Simulation summary

Pd8Ge2As (Immm) | r²SCAN | average interband dielectric loss factor ε″ over the 800–2500 nm band: 48
ordered Hf$_{0.5}$Ti$_{0.5}$Pd$_{2}$ (No. 12) | r²SCAN | Hf 5d partial density of states at the Fermi level per eV per Hf atom: 0.68 | Ti 3d partial density of states at the Fermi level per eV per Ti atom: 0.97 | Pd 4d partial density of states at the Fermi level per eV per Pd atom: 0.13
NiCoP$_{2}$ (No. 26) | r²SCAN | density of states at the Fermi energy: 0.47 per eV per atom
Al$_{3}$ZnPt$_{4}$Ca$_{2}$ (No. 115) | r²SCAN | Ca 3d partial density of states at the Fermi level per eV per Ca atom: 0.34 | Pt 5d partial density of states at the Fermi level per eV per Pt atom: 0.17 | Zn 3d partial density of states at the Fermi level per eV per Zn atom: 0.010 | Al 3p partial density of states at the Fermi level per eV per Al atom: 0.45
ZnCuS$_{2}$ (No. 115) | r²SCAN | real part of the relative permittivity at 633 nm: -0.09 | Im(ε) at 633 nm: 1.0
Eu2BN2I (P21/m) | r²SCAN | effective density of states in the valence band at 300 K: 1.8e+21 per cm³ | E(VB) − E(VB−1) in the spin channel of the valence-band maximum: 0.00 eV | energy offset to the valence-band maximum of the other spin channel: 2.94 eV
Mo$_{5}$W (No. 65) | r²SCAN | real part of the relative permittivity at 633 nm: 3.9 | Im(ε) at 633 nm: 31
Sr2RhAg (P21/m) | r²SCAN (remark: metallic, and in good metals electrons carry most of the heat) | bulk modulus divided by modulus of rigidity: 2.06 | v$_{l}$: 3.32 km s⁻¹ | v$_{t}$: 1.80 km s⁻¹ | v$_{m}$: 2.01 km s⁻¹ | θ$_{D}$: 197 K | lower limit of lattice thermal conductivity: 0.42 W/mK
Al$_{4}$Au$_{3}$PdBa$_{2}$ (No. 115) | r²SCAN | formation energy: -0.66 eV/atom
Y$_{8}$CAs$_{3}$Se$_{4}$ (No. 166) | r²SCAN | occupied As 4p band center relative to the Fermi level: -3.24 eV | occupation n_4p per Se atom: 4.7 | occupied Se 4p band center relative to the Fermi level: -4.61 eV
La4NiPd (P4/mcc) | r²SCAN | V$_{zz}$(La): 12.7 ×10²¹ V/m² | asymmetry parameter η of the La EFG tensor: 0.65 | magnitude of the La quadrupole coupling constant: 63.4 MHz | highest nuclear quadrupole resonance frequency of lanthanum: 13.0 MHz | V$_{zz}$(Ni): 0.41 ×10²¹ V/m² | asymmetry parameter η of the Ni EFG tensor: 0.00
Ca2Pt4InGa3 (P-4m2) | r²SCAN | occupation n_4s per Ga atom: 1.3 | occupied Ga 4s band center relative to the Fermi level: -6.85 eV | occupation n_4p per Ga atom: 2.4 | occupied Ga 4p band center relative to the Fermi level: -3.53 eV